Calculated properties

crystal	symmetry	case	theory	remark	result
Mg1 Se3 Te1 Zn3	R3m, No. 160	-	PBEsol	without LO-TO splitting	highest-frequency Γ mode without LO–TO splitting 287 cm⁻¹
chalcopyrite CuAlSe2	-	+2% equibiaxial strain in (100), other strain components zero	r2SCAN	without LO-TO splitting	highest-frequency Γ mode without LO–TO splitting 352 cm⁻¹
Hf1 Ni1	P2_1/m, No. 11	-	vdW-DF-cx	-	V/N 15.8 Å^3/atom
F4 S3 Se1 Zn4	P1, No. 1	-	PBEsol	-	ε(0) 5.8